Calculated properties

We ran r²SCAN with semicore states on an O atom (bonded to 3 Ga at 1.94 to 1.99 Å) in Ga-Zn-O in the amorphous phase (Ga:Zn at. ratio 2:1) (defect-free, melt-quenched sample 3) (remark: such values missed their lab check; a learned potential made the glass) and found that its nuclear quadrupole coupling constant C_Q of ¹⁷O is 3.37 MHz.